CCC* → C2* + C* on Ru/Si-terminated RuSi(110) (CsCl structure) was studied in rev-vdW-DF2 (remark: this method missed its lab check; the barrier may be too low, as DFT didn't follow the whole path), where its barrier height from the adsorbed reactant to the transition state equals 1.81 eV.